Calculated properties

[r2SCAN] La2ZrIr3Ge4 in P-4m2: imaginary part of the interband dielectric function at 3 eV = 12, imaginary part of the interband dielectric function at 5 eV = 9.4
[r2SCAN+U] Li8NpO6 in R-3: opposite-spin valence band edge below the VBM = 1.84 eV, onset of opposite-spin states above the bottom of the conduction band = 0.22 eV
[r2SCAN] Ta2NbFe9 in R-3m: plasma frequency = 2.65 eV, RMS Fermi velocity = 2.30 ×10⁵ m/s, λ × ρ0 = 18.5 ×10⁻¹⁶ Ω m², minimum unscreened plasma frequency = 2.11 eV, largest principal value of ωp = 2.88 eV, ρλ product along the best axis = 16.3 ×10⁻¹⁶ Ω m²
[r2SCAN] Y2PtAu3Al4 in P-4m2: elastic shear modulus = 39.5 GPa, tensile modulus = 107 GPa, negative ratio of transverse to axial strain = 0.35, ρ = 9.29 g cm⁻³, B = 117 GPa, elastic anisotropy index Aᵁ = 0.22
[r2SCAN] Ag6InO8(NO3) in Fmm2: computed band gap = 0.00 eV
[r2SCAN] Ce2Co7B3 in P6/mmm: formation enthalpy = -0.30 eV per atom
[r2SCAN] GdZnSn2 in P4/nmm: elastic shear modulus = 38.0 GPa, tensile modulus = 95.3 GPa, negative ratio of transverse to axial strain = 0.25, ρ = 8.10 g cm⁻³, B = 64.0 GPa, elastic anisotropy index Aᵁ = 0.36
[r2SCAN] Fr2RbAsF6 in Fm-3m: energy above the convex hull = 34 meV atom⁻¹, ρ = 5.58 g cm⁻³, SOC-corrected formation energy = -2.644 eV per atom
[r2SCAN] Rb2Th(BO3)2 in R-3m: mean atomic volume = 15.7 Å³/atom
[r2SCAN+U] FrK2CrO4 in I-42m: basal-plane hole effective mass = 5.4 mₑ, hole effective mass along the c axis = 4.0 mₑ
[r2SCAN] Sc5Ni2 in Ibam: mean atomic volume = 19.3 Å³/atom
[r2SCAN] Nb2W5Mo5 in C2/m: mean Nb Bader volume = 13.7 Å³, mean W Bader volume = 17.4 Å³, mean Mo Bader volume = 15.7 Å³